Computed values

Task: estimate the r2SCAN+rVV10 result for GaMe3 adsorbed on fluorinated monoclinic ZrO2(-111), with 18.0 F per nm² (molecular adsorption, coverage 0.75 nm⁻²) (remark: the surface is metastable, as it has a lower form; a bond of the surface opens).
Answer: shortest bond from adsorbate C to surface Zr 2.63 Å, shortest bond from adsorbate H to surface Zr 2.26 Å and largest change in Ga-C bond length on adsorption 0.113 Å